Calculated properties

DFT-HSE06 run on BaMnSO (P2₁/m) finished: enthalpy of formation = -2.10 eV/atom
DFT (LDA) run on Cs₂AgAuTe₂ (P-6m2), +0.5% uniaxial strain along [0001] finished: energy difference ΔE with respect to the unstrained lattice = 0.082 meV atom⁻¹, uniaxial stress (tension positive) = 0.170 GPa
PET-MAD-S 1.6 (machine-learned potential) run on ordered Ga₀.₅Al₀.₅P₀.₇₅Sb₀.₂₅ (Amm2) finished: volume = 22.4 Å³ per atom
HSE06+D3(BJ) run on tetraarsenic pentasulfide (P2₁) finished: calculated min. direct gap = 2.652 eV
DFT-HSE06 run on ordered Mg₀.₂Hg₀.₄Zn₀.₄S (Imm2) finished: enthalpy of formation = -0.79 eV/atom
r2SCAN-L run on AlCuN (P4/nmm), at 12 GPa finished: volume = 9.5 Å³ per atom
DFT-HSE06 run on ordered Ga₀.₅Al₀.₅As₀.₅Sb₀.₅ (Pmc2₁), +1% biaxial strain in the (100) plane, other dimensions held finished: average distance from each atom to its closest neighbor = 2.533 Å, min. Sb–1NN distance = 2.648 Å, longest center-to-vertex distance in the Sb coordination polyhedron = 2.674 Å
DFT-HSE06 run on Mg₂CdHgZn₂Te₆ (P2), +2.4% biaxial strain in the (001) plane finished: calculated bandgap = 0.96 eV
DD-r2SCANH run on Fr₂NbOF₅ (I4mm), -1.5% uniaxial strain along [100] finished: calculated bandgap = 9.21 eV
BLYP run on Ir2CoNi (C2/m), +0.75% uniaxial strain along [100] finished: density of electronic states g(E) within roughly 0.2 eV on either side of the Fermi level = 1.398 states/eV per atom, ⟨v_F⟩ = 3.303 10⁵ m/s, near-E_F spin polarization = -13.82 %, maximum spin magnetic moment on a single atom = 1.582 μ_B
DFT-HSE06 run on Li₂CdI₄ (P-42m) finished: ρ = 3.986 g cm⁻³, average distance from each atom to its closest neighbor = 2.784 Å, unit cell dimension a = 6.489 Å, unit-cell parameter c = 6.272 Å, avg. NN distance at the Li site (4 neighbors) = 2.778 Å
DFT (LDA) run on Fe₅S₄ (I4/m) finished: density of electronic states g(E) within roughly 0.2 eV on either side of the Fermi level = 0.956 states/eV per atom, near-E_F spin polarization = -39.60 %, maximum spin magnetic moment on a single atom = 2.909 μ_B
HSE06+BSE run on Ag2BaGeCl6 (R3) finished: binding energy of the first direct exciton = 0.840 eV, energy of the first bright exciton = 3.481 eV, RI at 589 nm (incl. excitons) = 2.046
EAM (force field) run on MoPt2-type WPt₂, -1.5% uniaxial strain along [100] finished: frequency of the lowest Γ-point optical mode (negative values denote imaginary frequencies) = 63.91 cm-1
HSE06+BSE run on magnesium orthostannate (Cmc2₁) finished: RI at 589 nm (incl. excitons) = 2.004
DFT-PBEsol run on Ir₆PbGe₅ (R32) finished: density of electronic states g(E) within roughly 0.4 eV on either side of the Fermi level = 0.404 states/eV per atom, G_H = 66.01 GPa, Young's modulus (Voigt–Reuss–Hill average) = 177.3 GPa, highest phonon frequency at q = 0 for the cell used in the calculation = 244.6 cm-1, mixing energy relative to IrPb and IrGe in the P63/mmc structure = -44.58 meV atom⁻¹, ν_H = 0.343